Simulation summary

HfTaS2Te2 (space group P2/m, no. 10), sheet, 1 ML / rVV10 / calculated band-gap energy 0.00 eV
Na3HF2 (space group C2/m, no. 12) / HSE06@PBE / calculated band-gap energy 5.34 eV
Ge3Sn4Si (space group Cm) / PW91 / calculated band-gap energy 0.00 eV
W2Mo3S3Se7 (space group Cm) / rVV10 / calculated band-gap energy 0.83 eV